With r2SCAN meta-GGA, we obtain for CuSiO in C2 a formation energy per atom of -1.46 eV/atom.
With r2SCAN+rVV10, we obtain for RhSiSe3Cl in Cmc21, #36 a formation energy per atom of -0.71 eV/atom.
With r2SCAN+U+rVV10, we obtain for CoBiYO6 in P-1, #2 a formation energy per atom of -1.75 eV/atom.
With r2SCAN meta-GGA, we obtain for VNb10TiCr2O8 in P4/mmm, #123 a formation energy per atom of -1.55 eV/atom.
Calculations on NaGeRuO5 in C2/c with r2SCAN meta-GGA yield a formation energy per atom of -1.56 eV/atom.
Calculations on Na2Rh2Ga2B in I4/mmm with r2SCAN meta-GGA yield a formation energy per atom of -0.32 eV/atom.
With r2SCAN meta-GGA, we obtain for In3LaO6 in Cmcm, #63 a formation energy per atom of -2.24 eV/atom.
With r2SCAN meta-GGA, we obtain for Au2Ta2Ge in Cmcm, #63 a formation energy per atom of 0.00 eV/atom.
With r2SCAN meta-GGA, we obtain for BaZn2O3 in Immm (no spin) a formation energy per atom of -2.03 eV/atom.
With r2SCAN meta-GGA, we obtain for Cr3Mn3C in Fd-3m a formation energy per atom of 0.12 eV/atom.
Calculations on Zn2AlO2(AsO4) in P2/c with r2SCAN+rVV10 yield a formation energy per atom of -2.02 eV/atom.
Calculations on Be4P2S in I-4m2, #119 with r2SCAN meta-GGA yield a formation energy per atom of -0.57 eV/atom.
With r2SCAN meta-GGA, we obtain for Ti13Sc10N27 in Cm, #8 a formation energy per atom of -1.86 eV/atom.
With r2SCAN meta-GGA, we obtain for IrSc2 in I4/mcm, #140 a formation energy per atom of -0.83 eV/atom.
Calculations on MnCdSe2 in Pna21, #33 with r2SCAN+rVV10 yield a formation energy per atom of -0.82 eV/atom.
With r2SCAN+rVV10, we obtain for AgInO(AsO4) in P212121 a formation energy per atom of -1.21 eV/atom.